Task: estimate the BEEF-vdW result for Bi1 Cs2 I6 In1 [R3̄, #148].
Answer: electron band mass 0.21 m_0

Task: estimate the rev-vdW-DF2 result for the neutral v_Ge defect in Al3 Ge2 La1 [P6₃/mmc, #194] (48 atoms per supercell, pure elements as reference) (remark: doubtful: it includes the strain energy of another functional's geometry).
Answer: defect formation energy 0.7 eV

Task: estimate the rMS-RPBEl result for a (112̄0)-oriented Au1 C2 Si1 V4 surface [P6̄m2, #187] (7.3 Å thick) (remark: doubtful: it includes the strain energy of another functional's geometry).
Answer: surface energy σ 2.6 J/m2

Q: What does r2SCAN give for Hg2 S2 Se1 Te3 Zn4 [Cm, #8] (remark: doubtful: it includes the strain energy of another functional's geometry)?
A: The HgZn₂SSe₂–HgZn₂STe₂ mixing energy (P3m1 endmembers as reference) is 2.009 meV/atom.

Task: estimate the PBEsol result for the Zn_Nb defect in Ir3 Nb1 [Pm3̄m, #221] (1-in-8 replacement) (remark: doubtful).
Answer: ΔE_sub 2.2 eV

Task: estimate the r2SCAN result for a vanadium atom occupying a Nb lattice site in Mo3 Nb2 Ta1 [P4/mmm, #123] (1-in-8 replacement).
Answer: N(E) within ~0.4 eV of EF 0.728 states/eV per atom

Q: What does r2SCAN give for Pb substituting for In (site 4 of 6) in In6AlSb7 [Cm] (1 in 18) (remark: doubtful)?
A: The total magnetization of the cell is 0.370 μ_B and the maximum spin magnetic moment on a single atom is 0.038 μ_B.

Q: What does PBEsol+D3(BJ) give for a (010)-oriented Ga3 N1 P2 surface [Imm2, #44] (5.5 Å thick)?
A: The computed Eg is 0.5 eV.

Task: estimate the PBEsol result for a (112̄0)-oriented Cu1 F6 Ni1 surface [R3̄, #148] (4.9 Å thick).
Answer: maximum spin magnetic moment on a single atom 1.810 μ_B

Q: What does r2SCAN give for Te substituting for Ge in half-Heusler TiPtGe [F-43m] (25% Te)?
A: The lattice parameter a is 6.044 angstrom, the average nearest-neighbor distance at the 4-coordinate dopant site is 2.718 angstrom and the change in average atomic volume is 4.805 %.

Q: What does HSE06 give for a film, in (010) orientation, of As1 Mg1 P1 Si1 (~8 Å thick ({110} of the parent tetragonal lattice), outermost As replaced by Bi)?
A: The E_vac − E_CBM is 3.9 eV.

Q: What does HISS give for the (001) surface of CaAg2Sn [Pmmn] (10.6 Å film)?
A: The work function Φ is 3.3 eV.

Task: estimate the PET-OMAD-S (machine-learned potential) result for NaSrPb3B3N6 [R-3m].
Answer: Debye temperature from elastic constants 395.9 K

Task: estimate the PBEsol result for a (100)-oriented ordered Ga₀.₂Al₀.₈N surface [I4̄, #82] (13.9 Å thick).
Answer: ionisation energy 5.7 eV

Task: estimate the BEEF-vdW result for a (100)-oriented Be1 Mg1 O4 Zn2 surface [I4̄2m, #121] (11.0 Å thick).
Answer: E_vac − E_CBM 5.6 eV

Task: estimate the LDA result for a film, in (101) orientation, of As2 Ba1 Ru2 (thickness ≈ 8 Å, indices referred to the ordered cell, Sb substituted for the outermost As).
Answer: N(E) within ~0.2 eV of EF 1.013 states/eV per atom

Q: What does PBEsol give for Ga1 Ir1 Ti1 Zn1 [F4̄3m, #216] (remark: without LO-TO splitting)?
A: The maximum zone-center phonon frequency (no LO-TO splitting) is 255 cm^-1.

Task: estimate the r2SCAN result for the neutral v_Sn defect in Ca1 Sb1 Sn2 [P4/mmm, #123] (32-atom simulation cell).
Answer: average outward displacement of the defect's nearest neighbors -0.105 angstrom and maximum atomic displacement in the host lattice 0.190 angstrom

Task: estimate the PBEsol result for Hg substituting for In in Mg9AgIn2 [P4/mmm] (1 in 8).
Answer: N(E) within ~0.4 eV of EF 0.413 states/eV per atom

Task: estimate the PBEsol result for Ni substituting for Rh in Sr2Rh2Ga3 [C2/m] (1 in 8).
Answer: ΔE_sub 0.7 eV

Task: estimate the HSE06 result for a neutral Cd-on-Te antisite (next to 4 Cd) in BeCd2SeTe2 [Imm2] (30-atom cell).
Answer: computed widest band gap in the vicinity of the Fermi level 1.762 eV and computed HOMO-LUMO gap 1.762 eV

Q: What does r2SCAN give for a (100)-oriented Mg3 S2 Se1 surface [Immm, #71] (9.3 Å thick)?
A: The ionisation energy is 5.1 eV.

Q: What does r2SCAN+rVV10 give for a (100)-oriented Co4 Ni5 surface [I4/mmm, #139] (3.7 Å thick)?
A: The work function Φ is 4.3 eV.

Task: estimate the r2SCAN+D3(BJ)-ATM result for the neutral Zr_Na defect in disodium hexafluorozirconate [P3̄1m, #162] (27-atom simulation cell).
Answer: computed widest band gap in the vicinity of the Fermi level 6.564 eV and computed HOMO-LUMO gap 0.000 eV

Q: What does r2SCAN give for Br substituting for N in Al6C3N2 [R-3m] (1 in 8) (remark: doubtful: the k-mesh, or the interpolation on it, may be too coarse)?
A: The average nearest-neighbor distance at the 4-coordinate dopant site is 2.451 angstrom.

Q: What does AM05 give for Bi substituting for Sn in a sheet of ZrSnS4 (1 in 6) (remark: doubtful: it includes the strain energy of another functional's geometry)?
A: The ΔE_sub is 0.9 eV.

Q: What does r2SCAN+D3(BJ)+SOC give for the Cl_S defect (site 4 of 6) in S6 Sb3 Sc1 [P2₁/m, #11] (1-in-24 replacement) (remark: doubtful: it includes the strain energy of another functional's geometry)?
A: The ΔE_sub is 0.2 eV.

Q: What does r2SCAN+rVV10 give for Hg substituting for Ga in RuCoGaGe [F-43m] (1 in 8)?
A: The N(E) within ~0.4 eV of EF is 0.449 states/eV per atom.

Task: estimate the r2SCAN result for a (100)-oriented orthorhombic TlO₄Cl surface (9.3 Å thick).
Answer: computed Eg 5.4 eV

Q: What does LDA give for Fe1 Pt2 Ti1 [I4/mmm, #139]?
A: The N(E) within ~0.2 eV of EF is 0.701 states/eV per atom, the avg. Fermi velocity vF is 3.640 10⁵ m/s, the DOS spin polarization near EF is -38.00 % and the maximum spin magnetic moment on a single atom is 2.448 μ_B.

Task: estimate the r2SCAN result for a (110)-oriented Cu1 Hf1 Pd1 Ti1 surface [P4mm, #99] (9.1 Å thick).
Answer: average nearest-neighbor distance 2.603 angstrom, height difference between the highest and lowest nuclei in the film 6.867 angstrom and minimum interatomic distance 2.510 angstrom

Q: What does HSEsol give for a (110)-oriented Al5 Co3 Ru2 surface [P4/mmm, #123] (8.2 Å thick)?
A: The computed Eg is 0.0 eV.